crystal, space group, case, functional, computed band gap [eV], experiment
ordered Cd0.8Hg0.2Se, "I-4m2, tetragonal", "+3% biaxial strain parallel to (100), zero out-of-plane strain", DFT-HSE06, 0.91, -
w-BN, P63mc, "-3% uniaxial strain along [11-20], other dimensions held", GW (G0W0@PBE), 6.42, "unstrained BN (hexagonal, P63/mmc): band gap = 5.9 eV"